## reaction Al(CH3CH(CH2)CH3)(N(CH3)2)* → Al(N(CH3)2)* + CH3CH(CH2)CH3* on Al-terminated γ-TiAl(110)
optB88-vdW//rev-vdW-DF2 results
remark: this method puts whole depositions too far uphill
reaction energy (each species adsorbed separately): 0.87 eV

## amorphous SiO$_{2}$ with a methylated surface, used as a model of SiOCH, having 2.8 Si-CH$_{3}$ and 1.4 OH per square nanometer, reaction OH* + Hacac → acac* + H2O (Hacac = acetylacetone (enol)), 1.45 nm² cell
rev-vdW-DF2//r2SCAN+rVV10 results
remark: not checked against measurements; one patch of a glass that a learned potential made; the slab may have a lower form
reaction energy (from the separated reactants to the adsorbed products): 0.27 eV
reaction energy (from the separated reactants to the separated products): 0.36 eV
desorption energy of the gaseous product: 0.08 eV